formula	case	theory	remark	result
P42/mnm SnO₂ with [Ti_Sn] = 1.7×10²¹ cm⁻³ (6.25% of Sn sites)	periodic charge-neutral doping, pristine r2SCAN lattice constants, SOC not included	TASK on r²SCAN geometries	not checked against measurements	host-band free-carrier density normalised to the dopant density 0.00
La-doped antipolar orthorhombic Pbca Hf₀.₅Zr₀.₅O₂ with 6.25% La on the cation sites and 1.56% charge-compensating O vacancies on the O sites	epitaxially strained to the (111) plane of the polar phase at +2% biaxial strain, in its own lowest-energy orientation, single Hf₁₅Zr₁₅La₂O₆₃ SQS	HSE06 on r²SCAN+rVV10 geometries	not checked against measurements	offset of the highest occupied level from that of the polar Pca2_1 film, aligned at the anions -0.06 eV; ΔE_CBM vs polar Pca21 film (anion alignment) 0.24 eV